Crystal, Space group, System, Method, Result
β-USi2, P6/mmm, -, WC, DOS near E_F (about ±0.2 eV) 1.824 states/eV per atom; mean carrier speed at the Fermi energy 1.743 10⁵ m/s; spin polarisation in the vicinity of the Fermi level 42.61 %; maximum site-projected spin moment 1.251 μ_B
tetragonal Ir-Pd compound IrPd2, "I4/mmm, #139", at a pressure of 12 GPa, mTASK, DOS near E_F (about ±0.2 eV) 1.536 states/eV per atom; mean carrier speed at the Fermi energy 3.686 10⁵ m/s
Ca2NiAu3Ga4, P-4m2, +2.4% biaxial strain in the (100) plane, r²SCAN, DOS near E_F (about ±0.2 eV) 0.456 states/eV per atom; mean in-plane normal stress in the tension-positive convention 2.862 GPa
orthorhombic S2Sc3Si, "Immm, #71", -, r²SCAN, DOS near E_F (about ±0.2 eV) 0.292 states/eV per atom
trigonal C4Mo2SiZr, "P3m1, #156", -, GGA-PBEsol, DOS near E_F (about ±0.2 eV) 0.337 states/eV per atom
AgInTe2, P3m1, -1.6% biaxial strain in the (0001) plane, GGA-PBEsol, DOS near E_F (about ±0.2 eV) 0.199 states/eV per atom; mean carrier speed at the Fermi energy 2.870 10⁵ m/s; elastic strain energy 4.174 meV atom⁻¹; mean in-plane normal stress in the tension-positive convention -1.249 GPa
monoclinic As2B5N3, "Cm, #8", "biaxial ε_∥ = -2%, (001) plane", r²SCAN, DOS near E_F (about ±0.2 eV) 0.029 states/eV per atom; elastic strain energy 12.26 meV atom⁻¹; mean in-plane normal stress in the tension-positive convention -11.05 GPa
Ag2CuS2, P21/c, at 8 GPa, r²SCAN, DOS near E_F (about ±0.2 eV) 0.367 states/eV per atom
body-centered cubic silver, -, "+3.6% strain along [001], no Poisson relaxation", HSE06, DOS near E_F (about ±0.2 eV) 0.244 states/eV per atom; mean carrier speed at the Fermi energy 16.20 10⁵ m/s
monoclinic cobalt aluminum silicide CoAl2Si2, "C2/m, #12", -, GGA-PBEsol, DOS near E_F (about ±0.2 eV) 0.292 states/eV per atom
monoclinic BGa3N3P, "Cm, #8", at a pressure of 6 GPa, r²SCAN, DOS near E_F (about ±0.2 eV) 0.018 states/eV per atom
tetragonal Sc-Fe-Al compound Sc4FeAl3, "P4/mmm, #123", "biaxial ε_∥ = +0.8%, (001) plane", GGA-PBEsol, DOS near E_F (about ±0.2 eV) 0.374 states/eV per atom; mean in-plane normal stress in the tension-positive convention 0.867 GPa
monoclinic strontium ruthenium oxide Sr3RuO6, "C2/m, #12", "-1.5% strain along [100], no Poisson relaxation", GGA-PBEsol, "DOS near E_F (about ±0.2 eV) 0.484 states/eV per atom; spin polarisation in the vicinity of the Fermi level 92.21 %; maximum site-projected spin moment 1.268 μ_B; elastic strain energy 2.174 meV atom⁻¹; σ (uniaxial, tension positive) -2.958 GPa"
hexagonal C2PSeZr4, "P-6m2, #187", -, r²SCAN, DOS near E_F (about ±0.2 eV) 0.358 states/eV per atom; VRH shear modulus G 119.1 GPa; polycrystalline Young's modulus (Hill) 289.3 GPa; elastic stiffness c11 302.9 GPa; elastic stiffness c12 87.78 GPa; elastic stiffness c13 101.4 GPa
orthorhombic Pd-Co-Al compound Pd6CoAl2, "Fmmm, #69", "biaxial ε_∥ = +1%, (001) plane", GGA-PBEsol, DOS near E_F (about ±0.2 eV) 0.818 states/eV per atom; spin polarisation in the vicinity of the Fermi level -59.29 %; maximum site-projected spin moment 1.746 μ_B; elastic strain energy 1.604 meV atom⁻¹; mean in-plane normal stress in the tension-positive convention 1.828 GPa
tetragonal Ru-Ir compound Ru7Ir, "I4/mmm, #139", -, r²SCAN, DOS near E_F (about ±0.2 eV) 0.949 states/eV per atom